Computed values

tetragonal ordered Cs₀.₅K₀.₅LiTe (P4mm) by HSE06 hybrid DFT → theoretical direct gap E_g,dir 2.959 eV, hole effective mass (harmonic mean over directions) 0.761 m0